Computed values

transition-state theory on r2SCAN+rVV10 gives the reaction [C6H5N]H* + GaCl3 → [C6H5N]GaCl2* + HCl at a full inhibitor layer of aniline (bound by aniline → C6H6N* + ½ H2; 2.6 per nm²) on Mo (110), bare (A = 1.54 nm², P = 10 Pa) (remark: not checked against measurements; from a constrained structure, not a true saddle; the true top may be higher; with estimated vibrations) a log10(r_net / s⁻¹) per site at 150 °C, competing reactions neglected of -11.3, a log10(r_net / s⁻¹) per site at 250 °C, competing reactions neglected of -6.7 and a log10(r_net / s⁻¹) per site at 350 °C, competing reactions neglected of -4.8.
transition-state theory on ωB97M-V//r2SCAN+rVV10 gives the reaction [C2H5S]* + HfCp(NMe2)3 → NMe2* + [C2H5S]Hf(C5H5)(NMe2)2 (HfCp(NMe2)3 = (cyclopentadienyl)tris(dimethylamido)hafnium) at a full inhibitor layer of ethanethiol (bound by EtSH + OH* → C2H5S* + H2O; 3.3 per nm²) on a-HfO2 (6.7 OH/nm²) (A = 1.19 nm², P = 10 Pa) (remark: not checked against measurements; an unconfirmed saddle; one patch of a glass that a learned potential made; the separated products may be too high; with estimated vibrations) a log10(r_net / s⁻¹) per site at 150 °C, competing reactions neglected of -8.5, a log10(r_net / s⁻¹) per site at 250 °C, competing reactions neglected of -7.7 and a log10(r_net / s⁻¹) per site at 350 °C, competing reactions neglected of -7.2.